First-principles data

Crystal, Case, Theory, Remark, "Surface segregation energy from a substitutional site in bulk Mo, solute left at its as-cleaved site (negative if bound) [eV]"
Pd at a Σ = 13 (431)[-111] symmetric tilt GB in body-centred cubic Mo, 1.01 nm² per solute atom, DFT-r2SCAN, not checked against measurements, -1.69